Simulation summary

Ag2O2Pd (#12), (110)-oriented surface, 11.3 Å film by r2SCAN+rVV10 => electron affinity χ 5.19 eV